[DFT (PBEsol)] Ta₄ZnC₂P in No. 187, Ge_C, 1 in 8: density of states within about 0.4 eV of the Fermi level = 0.337 states/eV per atom
[HSE06 hybrid DFT] V₅S₄ in No. 87, Ag_V (12-fold site), 1 in 15: density of states within about 0.4 eV of the Fermi level = 0.429 states/eV per atom
[MGGAC] Ti₆VMoC₄ in No. 160: density of states within about 0.4 eV of the Fermi level = 0.661 states/eV per atom
[DFT (PBEsol)] Sc₄BiTe₃ in No. 139, Pb_Bi, 1 in 4: density of states within about 0.4 eV of the Fermi level = 0.636 states/eV per atom
[r2SCAN meta-GGA] A15 Ta₃Au, Sc_Ta, 1 in 24: density of states within about 0.4 eV of the Fermi level = 1.011 states/eV per atom
[DFT-LDA] BaPt₂Zn₄ in No. 136, Ir_Pt, 1 in 8: density of states within about 0.4 eV of the Fermi level = 0.308 states/eV per atom
[DFT-LDA] MoVS₄, nanosheet: density of states within about 0.4 eV of the Fermi level = 0.527 states/eV per atom
[DFT (PBEsol)] ScZrRuIr in No. 216, Nb_Sc, 1 in 8: density of states within about 0.4 eV of the Fermi level = 0.554 states/eV per atom